Calculated properties

amorphous InGaZnO4 (cooled at 270 K/ps), O atom (neighbours Zn at 1.93 Å (which has 4 O), In at 2.09 Å (4 O), In at 2.13 Å (5 O); 2.8 Å from the defect) at an O vacancy (charge +1; the missing O was bonded to 2 In and 1 Ga; nearest metals Ga at 2.0 Å, In at 2.3 Å, In at 2.6 Å, Zn at 2.8 Å and In at 3.1 Å) by r2SCAN (remark: a learned potential made the glass; this form is never the stable one in HSE06) => N_s↑ − N_s↓ in the atom's PAW sphere 0.005 electrons, p-electron spin moment of the atom within its PAW sphere 0.038 electrons